First-principles data

formula	system	method	remark	result
dicobalt hexacarbonyl tert-butylacetylene adsorbed on Si(111), with one Cl on each top Si atom	coverage 0.87 × 10¹⁴ cm⁻², molecular state	r2SCAN+rVV10	-	min. nonbonded d(H···Cl), H in adsorbate, Cl in surface 2.70 Å; largest change in Co-Co bond length on adsorption 0.010 Å
acetylacetone (enol) adsorbed on GaN(0001), with three Cl for every four top Ga atoms	coverage 0.95 × 10¹⁴ cm⁻², molecular state	r2SCAN+rVV10	the slab has an unscreened polarization field	min. nonbonded d(H···Cl), H in adsorbate, Cl in surface 2.83 Å